DFT results

* Cd3 Cu2 O5 (Immm): SevenNet-l3i5 (machine-learned potential) lowest Γ-point phonon frequency excluding acoustic modes (imaginary reported as negative) -109.2 cm⁻¹
* TaTiPt2 (P4/mmm): PET-OMat-S (machine-learned potential) lowest Γ-point phonon frequency excluding acoustic modes (imaginary reported as negative) -93.41 cm⁻¹
* ordered Hf₀.₂₅Zr₀.₇₅Si₀.₅Ge₀.₅ (Pm): PET-MAD-S 1.6 (machine-learned potential) lowest Γ-point phonon frequency excluding acoustic modes (imaginary reported as negative) 105.5 cm⁻¹
* Al5 Au1 Mo1 Ti1 (Pmm2): PET-MAD-S 1.6 (machine-learned potential) lowest Γ-point phonon frequency excluding acoustic modes (imaginary reported as negative) 84.33 cm⁻¹